Formula  System  Theory  Remark  ΔE relative to the polar Pca2_1 phase [meV per formula unit]
O-deficient, B-doped monoclinic HfO₂ (P21/c), 12.5% of cation sites holding B and 3.12% of O sites empty for charge neutrality  σ = 0, single SQS configuration, Hf₂₈B₄O₆₂  r2SCAN meta-GGA  not checked against measurements  -75.8
O-deficient, Be-doped monoclinic ZrO₂ (P21/c), 9.38% of cation sites holding Be and 4.69% of O sites empty for charge neutrality  σ = 0, single SQS configuration, Zr₂₉Be₃O₆₁  DFT-LDA  not checked against measurements; a more distorted form of the stress-free polar phase is lower  -51.3
O-deficient, Sr-doped monoclinic HfO₂ (P21/c), 3.12% of cation sites holding Sr and 1.56% of O sites empty for charge neutrality  σ = 0, single SQS configuration, Hf₃₁SrO₆₃  DFT-LDA  not checked against measurements  -35.7
tetragonal P42/nmc phase of HfO₂ with La (12.5% of cation sites) and Ce (6.25% of cation sites), charge-balanced by vacancies on 3.12% of the O sublattice  σ = 0, single SQS configuration, Hf₂₆La₄Ce₂O₆₂  DFT-LDA  the same calculation in r2SCAN+rVV10 missed its lab check; the polar phase is strongly distorted; the tetragonal cell is distorted, and is tetragonal only on average  -12.3
non-polar orthorhombic (Pbcn) HfO2 with Al on 6.25% of the cation sites and compensating vacancies on 1.56% of the O sites, with the dopants filling adjacent cation planes in turn, normal to the polar phase's c axis  Hf₃₀Al₂O₆₃ supercell, cell shape and volume relaxed to zero stress  DFT-LDA  not checked against measurements  107.2
antipolar orthorhombic (Pbca) ZrO2 with Dy on 6.25% of the cation sites and compensating vacancies on 1.56% of the O sites  stress-free, one quasi-random Zr30Dy2O63 cell  DFT-LDA  not checked against measurements  -8.4
(La, Nb)-codoped t-HfO₂ (P42/nmc) with dopants on 12.5% and 12.5% of cation sites, respectively  σ = 0, single SQS configuration, Hf₂₄La₄Nb₄O₆₄  DFT (PBEsol)  the same calculation in r2SCAN+rVV10 missed its lab check  -25.0
antipolar orthorhombic (Pbca) ZrO2 with Y on 6.25% of the cation sites and compensating vacancies on 1.56% of the O sites  stress-free, one quasi-random Zr30Y2O63 cell  r2SCAN+rVV10  not checked against measurements  -8.7
O-deficient, Be-doped monoclinic HfO₂ (P21/c), 3.12% of cation sites holding Be and 1.56% of O sites empty for charge neutrality  σ = 0, single SQS configuration, Hf₃₁BeO₆₃  HSE06 on r2SCAN+rVV10 geometries  not checked against measurements  -72.0
non-polar orthorhombic Hf₀.₅Zr₀.₅O₂ (space group Pbcn) co-doped with 12.5 cat.% Ga and 12.5 cat.% Nb  σ = 0, single SQS configuration, Hf₁₂Zr₁₂Ga₄Nb₄O₆₄  HSE06 on r2SCAN+rVV10 geometries  not checked against measurements  -31.1
t-phase (P42/nmc) ZrO₂ with an uncompensated O-vacancy concentration of 3.12% of O sites  Zr₃₂O₆₂ supercell, cell shape and volume relaxed to zero stress  DFT-LDA  the same calculation in r2SCAN+rVV10 missed its lab check  3.5
P21/c-phase ZrO₂ doped with germanium (3.12% of cations) and containing uncompensated oxygen vacancies (1.56% of oxygen sites)  σ = 0, single SQS configuration, Zr₃₁GeO₆₃  HSE06 on r2SCAN+rVV10 geometries  not checked against measurements  -51.0
antipolar orthorhombic (Pbca) Hf₀.₅Zr₀.₅O₂ doped with 12.5 cat.% Ce  σ = 0, single SQS configuration, Hf₁₄Zr₁₄Ce₄O₆₄  r2SCAN+rVV10  not checked against measurements  -7.0
O-deficient, Co-doped monoclinic Hf₀.₅Zr₀.₅O₂ (P21/c), 6.25% of cation sites holding Co and 3.12% of O sites empty for charge neutrality  σ = 0, single SQS configuration, Hf₁₅Zr₁₅Co₂O₆₂  r2SCAN+rVV10  not checked against measurements  -41.8
Y-Mo co-doped m-ZrO₂ (P21/c), 12.5 cat% Y and 6.25 cat% Mo  σ = 0, single SQS configuration, Zr₂₆Y₄Mo₂O₆₄  DFT-LDA  not checked against measurements  -31.2
tetragonal (P42/nmc) Hf0.5Zr0.5O2 with Ge on 3.12% of the cation sites  stress-free, one quasi-random Zr16Hf15GeO64 cell  DFT-LDA  the same calculation in r2SCAN+rVV10 missed its lab check  8.9
non-polar orthorhombic (Pbcn) HfO2 with Si on 12.5% of the cation sites, with the dopants filling adjacent cation planes in turn, normal to the polar phase's a axis  Hf₂₈Si₄O₆₄ supercell, cell shape and volume relaxed to zero stress  HSE06 on r2SCAN+rVV10 geometries  not checked against measurements  -24.9
antipolar orthorhombic Pbca ZrO₂ with an antimony cation fraction of 6.25% and a compensating oxygen-vacancy concentration of 1.56% of O sites  σ = 0, single SQS configuration, Zr₃₀Sb₂O₆₃  HSE06 on r2SCAN+rVV10 geometries  not checked against measurements  3.7
O-deficient, Sr-doped monoclinic Hf₀.₅Zr₀.₅O₂ (P21/c), 9.38% of cation sites holding Sr and 4.69% of O sites empty for charge neutrality  σ = 0, single SQS configuration, Zr₁₅Hf₁₄Sr₃O₆₁  r2SCAN+rVV10  not checked against measurements  -16.4
monoclinic (P21/c) Hf0.5Zr0.5O2 with Er on 12.5% of the cation sites and compensating vacancies on 3.12% of the O sites  stress-free, one quasi-random Hf14Zr14Er4O62 cell  DFT (PBEsol)  not checked against measurements  -30.1
tetragonal P42/nmc ZrO₂ with Sr substituting 9.38% of the cation sites and charge-compensating vacancies on 4.69% of the O sites  σ = 0, single SQS configuration, Zr₂₉Sr₃O₆₁  DFT (PBEsol)  the same calculation in r2SCAN+rVV10 missed its lab check; the tetragonal cell is distorted, and is tetragonal only on average; nearer to cubic than to tetragonal  -73.2
tetragonal P42/nmc HfO₂ with Ni substituting 3.12% of the cation sites and charge-compensating vacancies on 1.56% of the O sites  σ = 0, single SQS configuration, Hf₃₁NiO₆₃  r2SCAN+rVV10  this method missed its lab check; the tetragonal cell is distorted, and is tetragonal only on average  58.7
tetragonal P42/nmc Hf₀.₅Zr₀.₅O₂ with Sc substituting 18.8% of the cation sites and charge-compensating vacancies on 4.69% of the O sites  σ = 0, single SQS configuration, Hf₁₃Zr₁₃Sc₆O₆₁  r2SCAN+rVV10  this method missed its lab check; the polar phase is strongly distorted; a more distorted form of the stress-free polar phase is lower; the tetragonal cell is distorted, and is tetragonal only on average; nearer to cubic than to tetragonal  -33.6
non-polar orthorhombic HfO₂ (space group Pbcn) co-doped with 3.12 cat.% La and 3.12 cat.% Ta  σ = 0, single SQS configuration, Hf₃₀LaTaO₆₄  DFT (PBEsol)  not checked against measurements  52.5
non-polar orthorhombic HfO₂ (space group Pbcn) co-doped with 3.12 cat.% In and 3.12 cat.% Ta  σ = 0, single SQS configuration, Hf₃₀InTaO₆₄  r2SCAN+rVV10  not checked against measurements  55.4
tetragonal P42/nmc Hf₀.₅Zr₀.₅O₂ with Mg substituting 6.25% of the cation sites and charge-compensating vacancies on 3.12% of the O sites  σ = 0, single SQS configuration, Hf₁₅Zr₁₅Mg₂O₆₂  DFT-LDA  the same calculation in r2SCAN+rVV10 missed its lab check  -9.2
(Lu, Nb)-codoped t-ZrO₂ (P42/nmc) with dopants on 12.5% and 12.5% of cation sites, respectively  σ = 0, single SQS configuration, Zr₂₄Lu₄Nb₄O₆₄  DFT (PBEsol)  the same calculation in r2SCAN+rVV10 missed its lab check  -3.7
monoclinic (P21/c) ZrO2 with La on 6.25% of the cation sites and compensating vacancies on 1.56% of the O sites, with the dopants filling adjacent cation planes in turn, normal to the polar phase's b axis  stress-free, Zr30La2O63 cell  r2SCAN+rVV10  not checked against measurements  -13.9
antipolar orthorhombic (Pbca) HfO₂ doped with 75 cat.% Zr  σ = 0, single SQS configuration, Zr₂₄Hf₈O₆₄  r2SCAN meta-GGA  not checked against measurements  -11.5
antipolar orthorhombic Pbca ZrO₂ with an ytterbium cation fraction of 18.8% and a compensating oxygen-vacancy concentration of 4.69% of O sites  σ = 0, single SQS configuration, Zr₂₆Yb₆O₆₁  r2SCAN+rVV10  not checked against measurements; the polar phase is strongly distorted; a more distorted form of the stress-free antipolar phase is lower  1.0
P21/c monoclinic HfO₂ with 12.5% Gd and 6.25% Ge cation-site substitution and 3.12% compensating O-site vacancies  σ = 0, single SQS configuration, Hf₂₆Gd₄Ge₂O₆₂  DFT (PBEsol)  not checked against measurements; a more distorted form of the stress-free monoclinic phase is lower  -17.0
tetragonal (P42/nmc) HfO2 with Si on 6.25% of the cation sites, with the dopants filling adjacent cation planes in turn, normal to the polar phase's c axis  stress-free, Hf30Si2O64 cell  r2SCAN+rVV10  this method missed its lab check; the tetragonal cell is distorted, and is tetragonal only on average  -15.2